Computed values

r2SCAN on r2SCAN+rVV10 geometries run on SiO₂ (amorphous, densified), one HCl molecule (remark: not checked against measurements; the glass is a bond-switching model; for the intact gas, which may also react with the glass; in some cells the top is approximate, as no saddle converged) finished: median permeation activation energy EP (5 cells, maximum along the most favorable pathway through the glass, measured from the free gas) = 2.56 eV, activation energy for diffusion, from the most stable site to the top of the easiest path through the glass (median of 5 cells) = 2.27 eV
PBE0-D3(BJ) on r2SCAN+rVV10 geometries run on amorphous SiOC (9 at.% C, no H, modeled as Si₄₂C₁₀O₆₄), one N2 molecule (remark: not checked against measurements; the glass is a bond-switching model; for the intact gas, which may also react with the glass; in some cells the top is approximate, as no saddle converged) finished: median permeation activation energy EP (5 cells, maximum along the most favorable pathway through the glass, measured from the free gas) = 0.62 eV, activation energy for diffusion, from the most stable site to the top of the easiest path through the glass (median of 5 cells) = 0.94 eV
PBE0-D3(BJ) on r2SCAN+rVV10 geometries run on amorphous SiOCN with 11 at.% H (Si₄₀O₄₀N₁₈C₁₀H₁₄ model), one He atom, at one cell's bottleneck, in a ring of 7 Si, 2 N and 5 O atoms, centred 1.76 Å from the nearest atom of the undisturbed glass, closest contact He to O 2.18 Å (remark: not checked against measurements; the glass is a bond-switching model) finished: permeation activation energy EP (maximum along the most favorable pathway through the glass, measured from the free gas) = 0.62 eV, migration energy Em (deepest site to the peak of the lowest-barrier path across the glass) = 0.66 eV
r2SCAN+rVV10 run on PSG with a cation fraction P/(P + Si) of 1/9 (model Si₃₂P₄O₇₄), one CO2 molecule (remark: not checked against measurements; the glass is a bond-switching model; in some cells what the saddle joins is unconfirmed, or the barrier is only a lower bound for its path) finished: median permeation activation energy EP (5 cells, maximum along the most favorable pathway through the glass, measured from the free gas) = 0.64 eV, ZPE-corrected permeation barrier (highest point on the lowest-barrier path through the glass, relative to the free gas, median of 5 cells) = 0.69 eV, activation energy for diffusion, from the most stable site to the top of the easiest path through the glass (median of 5 cells) = 1.19 eV, activation energy for diffusion with ZPE correction (peak of the most favourable route through the glass, measured from the lowest-energy site, median across 5 cells) = 1.20 eV